DFT results

Within DFT (PBEsol), TaNbO5 (tantalum niobium oxide) [P2_1/m, #11] is found to have a cell length a of 3.832 angstrom, a b lattice parameter of 7.691 angstrom, a c-axis length of 6.752 angstrom, a density ρ of 6.132 g/cm^3, an average nearest-neighbor distance of 1.919 angstrom and an angle between the a and c axes of the conventional cell of 105.6 degrees.

Within DFT-LDA, intermetallic Fe2Ni [Fd-3m, #227] (remark: doubtful: it includes the strain energy of another functional's geometry) is found to have a relative energy vs. the I4/mmm polymorph of 184.3 meV per atom.

Ta2NbV3N6 [P-6] (+3% biaxial strain in the (0001) plane, other dimensions held) was studied in r2SCAN meta-GGA (remark: doubtful: the average over energy may be far from the value at the Fermi level itself, and can even change the other way), where its density of states within about 0.4 eV of the Fermi energy equals 0.226 states/eV per atom.

Within DFT (PBE), a nanosheet of BiSbSeTe2 is found to have a computed bandgap energy of 0.8 eV.

GeZr2TiO8 [P-4m2] was studied in MACE-MPA-0 (machine-learned potential), where its average volume per atom equals 11 Å^3/atom.

Pb3GeSe4 [Cm, #8] (P = 3 GPa) was studied in vdW-DF-cx, where its direction-averaged hole mass mh (harmonic mean) equals 0.288 mₑ.

Pd2GeSi [Pmn2_1, #31] (-1% (100) biaxial strain) was studied in vdW-DF-cx, where its density of states within about 0.2 eV of the Fermi energy equals 0.234 states/eV per atom.

SiC [P3m1, #156] (+2.4% biaxial strain in (10-10), no Poisson relaxation) was studied in HSE06@PBE, where its computed direct band gap equals 3.863 eV. Experimentally, unstrained SiC (cubic, F-43m) has a smallest direct gap of 6.0 eV (300 K).

Within PET-OMat-S (machine-learned potential), WFeB8 (tungsten iron boride) [C2/m, #12] is found to have a G_VRH of 189.5 GPa, an aggregate Young's modulus Y (VRH) of 458.8 GPa, a Poisson's ratio (Hill) of 0.211, a polycrystalline P-wave velocity of 8.730 km s⁻¹, a polycrystalline shear wave velocity of 5.286 km s⁻¹ and a Debye temperature (elastic) of 870.2 K.

Within PET-OMAD-S (machine-learned potential), Sn2S2SeTe [P3m1, #156] (P3m1-type order, 30% pairs of dissimilar atoms) (remark: doubtful: it includes the strain energy of another functional's geometry) is found to have a formation energy from the elements of -0.3 eV atom⁻¹.

rutile-type IrO2 was studied in DFT (PBEsol), where its elastic constant C33 equals 667.0 GPa, its elastic constant C44 equals 112.2 GPa and its Poisson's ratio (Hill) equals 0.344.

Within r2SCAN meta-GGA, Al3V3N8 [P-6] is found to have an average volume per atom of 12 Å^3/atom.

Within SevenNet-0 (machine-learned potential), YNbO4 (yttrium niobium oxide) [P-4m2, #115] (remark: without LO-TO splitting) is found to have a highest optical phonon frequency at Γ of 633 1/cm. Experiment gives YNbO4 (M fergusonite (monoclinic), C2/c) a highest zone-centre phonon of 815 cm⁻¹ (powder, Raman-active modes only, Raman spectroscopy).

Sc4GaN5 (scandium gallium nitride) [Immm, #71] was studied in DFT (PBEsol), where its direction-averaged hole mass mh (harmonic mean) equals 0.405 mₑ, its G_VRH equals 143.8 GPa, its aggregate Young's modulus Y (VRH) equals 352.0 GPa, its Poisson's ratio (Hill) equals 0.224 and its polycrystalline P-wave velocity equals 9.090 km s⁻¹.

Within DFT (PBE), CdZnS2 (cadmium zinc sulfide) [P6_3mc, #186] (P3m1-type order, 50% pairs of dissimilar atoms) is found to have a total energy minus that of the P3m1 configuration in which 25% of pairs are unlike of -0.128 meV per atom.

Within DFT (PBEsol), intermetallic Al3FeCo2Ni2 [I4mm, #107] (+1.6% strain along the [100] axis, no transverse cell relaxation) is found to have a density of states within about 0.2 eV of the Fermi energy of 0.557 states/eV per atom, a spin polarisation near the Fermi level of -20.90 %, a maximum local spin moment of 2.779 Bohr magnetons, a strain energy of 2.803 meV per atom and a stress along the uniaxial loading direction (positive for tension) of 5.235 GPa.